DFT results

1. bare RuAl(110), surface Ru atom (bonded to 6 Al and 4 Ru, and to C and Mg of the adsorbate; 0.2 Å above the adsorbate-free surface's top heavy atom; one of 2 alike) beside intact adsorbed MgCp2, coverage 1.00 per nm²: r²SCAN on r²SCAN+rVV10 geometries (remark: partly dissociated, with a bond stretched by over 18%; at best metastable, as a reacted form is lower) net Bader charge of the ruthenium atom in the ground state -1.70 e, atoms-in-molecules (AIM) charge on Ru with the core vacancy present and its charge counted -1.53 e
2. clean Ru(0001), surface Ru atom (bonded to 9 Ru, and to 2 C of the adsorbate; level with the adsorbate-free surface's top heavy atom; one of 2 alike) beside intact adsorbed pyridine, coverage = 0.99/nm2: r²SCAN on r²SCAN+rVV10 geometries net Bader charge of the ruthenium atom in the ground state 0.09 e, atoms-in-molecules (AIM) charge on Ru with the core vacancy present and its charge counted -0.20 e